Co1 Ni1 Si4 (P4/mmm), Pt_Ni, 1 in 4 by PBE => DOS within ~0.4 eV of EF 0.212 states/eV per atom
N4 Ta1 Ti2 W1 (P3m1), C_N (next to 3 Ti and 3 W), 1 in 16 by revPBE+U => DOS within ~0.4 eV of EF 0.418 states/eV per atom